First-principles data

r²SCAN+rVV10 run on adsorbed N₂O on the Si₀.₅Ge₀.₅(100)-2×1 surface with singly H-terminated dimers (one H per dimer atom), molecular adsorbate, areal density 0.82 nm⁻² (remark: one random arrangement of the alloy; at best metastable, as a reacted form is lower in r2SCAN+rVV10) finished: shortest nonbonded distance from adsorbate O to surface Ge = 3.47 Å, largest change in N-O bond length on adsorption = 0.002 Å, largest change in N-N bond length on adsorption = -0.001 Å
r²SCAN+rVV10 run on H₂O on the bare Ge(111) (2×2) adatom–rest-atom surface, molecular adsorbate, areal density 0.60 nm⁻² finished: shortest nonbonded distance from adsorbate O to surface Ge = 2.80 Å, largest change in O-H bond length on adsorption = 0.012 Å